Calculations on bismuth replacing antimony in Al$_{5}$NAs$_{3}$Sb (No. 1) (sublattice concentration 1/4) with DFT-LDA (remark: doubtful: it includes the strain energy of another functional's geometry) yield a substitutional energy of 0.57 eV.